At the r2SCAN meta-GGA level, Ba2Ir5B4 in Fmmm shows a B0 of 180 GPa.
At the r2SCAN meta-GGA level, NbSi in Cmcm, orthorhombic shows a B0 of 196 GPa.
According to r2SCAN meta-GGA, La4As3Se in Cmmm, orthorhombic has a B0 of 71 GPa.
According to r2SCAN+rVV10, PdTe5 in P2/m, monoclinic has a B0 of 42 GPa.